Computed values

When glassy Si₃₃.₁B₃.₃O₄₈.₃N₁₅.₃ is calculated with r²SCAN+rVV10 (remark: a learned potential made the glass), the ion-clamped dielectric constant is 2.52 and the static relative permittivity is 4.71. We ran r²SCAN+rVV10 on amorphous Si90Zr10 oxynitride with 67% N (remark: a learned potential made the glass) and found that its ρ is 3.152 g/cm3, its Young's modulus is 181.453 GPa, its mean coordination of the cations is 4.174, its mean bond length ⟨d⟩ is 1.772 Å and its energy of formation ΔE_f is -1.675 eV/atom. When glassy SiCN:H (43 at.% Si, 21 at.% C, 27 at.% N and 9 at.% H, ρ = 2.429 g/cm³) is calculated with r²SCAN+rVV10 (remark: a learned potential made the glass), the ion-clamped dielectric constant is 5.23 and the static relative permittivity is 8.91. We ran r²SCAN+rVV10 on glassy Si₂₇.₃Mg₉.₁O₆₃.₆ (remark: a learned potential made the glass; this method failed its lab check; its conductivities tend to be low) and found that its Allen–Feldman thermal conductivity κ_AF at T = 600 K is 1.17 W/(m·K).